cubic Si in Fd-3m, No. 227, (210) cleavage, cut between atomic planes 0.61 Å apart | HSE06 on r2SCAN geometries (remark: not checked against measurements) | relaxed W_sep (1×1 cell, total for the two surfaces) 3.44 J/m^2
cubic CoSi (201) in P213, No. 198, outer planes as cut: Si/Si/Si/Co at depths of 0.0/0.4/0.6/0.8 Å | optB88-vdW//rev-vdW-DF2 (remark: not checked against measurements) | work function 4.90 eV [observed: CoSi (P213): work function = 4.87 eV (polycrystal)]
O-deficient site (V_O) with added H close to the a-HfO2/a-InGaZnO4 interface, 1.0 Å into the amorphous InGaZnO4 from interface 1 | TASK (remark: one site in one model; one charge is only metastable; the glass itself may hold the carrier; the passivant doesn't stay bonded at the defect; includes a wider rearrangement of the stack; its depth differs with its charge; the same calculation in HSE06 missed its lab check) | defect level (+1/-1) above EV of a-InGaZnO4 3.06 eV
antiparallel SnS2/ZrS2 heterobilayer with AbC BaC stacking (SnS2 on top), sites lettered from the bottom, anions in capitals, strained to a common lattice | optB86b-vdW (remark: not checked against measurements) | ΔV (top vacuum − bottom vacuum) -44.3 mV | interlayer C-mode frequency (rigid-layer approximation) 15.4 1/cm | rigid-layer compressional mode frequency 35.6 1/cm
a-In–Ga–Zn–O with cation ratio In:Ga:Zn = 1:2:1, In atom (bonded to 6 O; 2.58 Å from the defect) at interstitial H (charge -1; as a hydroxyl; nearest metals In at 2.5 Å, In at 2.6 Å, In at 2.6 Å, Ga at 2.9 Å and In at 3.0 Å) | r2SCAN (remark: such values missed their lab check, which had only other elements; a learned potential made the glass; it may ionize in a larger cell; metals trap two of the electrons, and in HSE06 such forms are almost never as stable as charge +1; includes a lasting rearrangement of the glass) | nuclear quadrupole interaction constant C_Q(¹¹⁵In) 122 MHz | asymmetry ηQ of the quadrupole coupling tensor 0.64
hydroxylated α-quartz SiO2(0001) with 9.7 geminal silanols per nm², etch step (*O)2Si(OH)2 + SF4(g) → (*O)2SiF(OH) + SF3(OH)(g) (SF4 replacing OH), 1.44 nm² cell | ωB97M-V//r2SCAN+rVV10 with a CCSD(T) cluster correction (remark: not checked against measurements) | adsorption energy of the reactant in the initial state, negative when bound -0.28 eV | reaction energy ΔE = E(separated products) − E(separated reactants) -0.34 eV | reaction energy from the separated reactants to the adsorbed products, before desorption -0.28 eV | desorption energy of the gaseous reaction product -0.06 eV
gas-phase reaction HfCpCl3 + SiF(OSiH3)3 → HfCl3F + Si(OSiH3)3(cyclo[CHCHCHCHCH]), second reactant: a molecular model of a fluoride; surface modeled: silica | PW6B95-D3(BJ)//ωB97X-D3(BJ) (remark: not checked against measurements) | enthalpy of reaction at 298 K 124.0 kJ mol⁻¹
H2O adsorbed on TiN(111), with a full layer of F in the places of the next N, coverage 1.08 per nm², intact | rev-vdW-DF2 (remark: not checked against measurements; an idealized termination) | E_ads (negative for stable adsorption) -0.11 eV
Si2Cl6 adsorbed on AlN(0001) with NH2 on 3/4 of the top Al atoms and NH3 on the remaining 1/4, coverage 1.00 per nm², intact | RPBE-D3//r2SCAN+rVV10 (remark: not checked against measurements; the slab has an unscreened polarization field; at best metastable, as a reacted form is lower in r2SCAN+rVV10) | E_ads (negative for stable adsorption) -0.50 eV
second transition state in the aqueous cleavage of the Si-C bond of SiF3-CH3 (a cluster model of a low-k organosilicate) by HF2⁻, 1 further explicit water, etchant at 1 mol/L, associative path; at this point: Si-F forms, Si-C breaks and 2 H transfers | ωB97M-V/SMD//B3LYP-D4 | Wiberg bond index (WBI) for the Si-C bond to the departing group 0.43 | partial charge on the central Si from IAO population analysis 1.96 e | leaving C atom charge (IAO) -0.96 e | Si-F Wiberg bond order (forming bond) 0.47
La_Hf–V_O pair at the 180° (100) DW in polar o-phase HfO2 (Pca2_1), with the tetragonal pattern kept and the polar layers in register, charge +1, defect at (0.5, 0, 0.5) and (0.25, -0.25, 0.25) of the non-polar parent's cell, 3-fold O site, one defect per 51 Å² of wall | PBEsol on r2SCAN+rVV10 geometries (remark: not checked against measurements; the defect changes its form as the wall passes; a layer can be half reversed, so the wall's places are only nominal; the wall slides freely from some places; the fixed cell favours places midway through a step; uncorrected for its images' field, which can attract the wall) | trapping energy of the defect at the domain wall, positive if attractive 0.316 eV
gas-phase reaction NiCl2(NH3) → NiCl2 + NH3 | a collision-limit estimate on PBE0-D3(BJ) (remark: not checked against measurements) | log10 of the upper limit to the high-pressure-limit rate constant (s⁻¹) at 200 °C 3.3 | log10 of the upper limit to the high-pressure-limit rate constant (s⁻¹) at 300 °C 5.6 | log10 of the upper limit to the high-pressure-limit rate constant (s⁻¹) at 400 °C 7.2
alpha-GaN, iron-on-gallium substitution (Fe_Ga) | DD-RSH-CAM | nearest-neighbour Fe–N distance, charge state +1 1.94 Å | displacement of Fe from the lattice site in charge state +1 0.01 Å | nearest-neighbour Fe–N distance, charge state 0 1.96 Å | displacement of Fe from the lattice site in charge state 0 0.01 Å | nearest-neighbour Fe–N distance, charge state -1 2.04 Å | displacement of Fe from the lattice site in charge state -1 0.01 Å
splitting of surface-bound CH2NH into surface-bound CH2N and one hydrogen adatom on the nickel/silicon-terminated (010) face of NiSi (b the shortest axis, c the longest) | rev-vdW-DF2 (remark: this method missed its lab check) | forward activation barrier from the adsorbed reactant 1.70 eV | saddle-point energy with respect to the gaseous reactant -0.78 eV
the coincidence interface of Si-terminated CoSi2(111) with Al-terminated α-Al2O3(0001), matched at 7:4 surface cells, rotated by 19.1°, Al2O3 strained by 4.5% and 4.5% | PBEsol (remark: not checked against measurements; an idealized interface; the partner is strained, as a thick film wouldn't be) | Wcl inside CoSi2 (interfacial CoSi2 layer stays attached) 3.37 J/m^2
a-In–Ga–Zn–O with cation ratio In:Ga:Zn = 2:1:2, In atom (bonded to 6 O at 2.10 to 2.29 Å), defect-free, quenched sample 4 | HSE06 on r2SCAN geometries (remark: such values missed their lab check, which had only other elements; a learned potential made the glass) | nuclear quadrupole interaction constant C_Q(¹¹⁵In) -119 MHz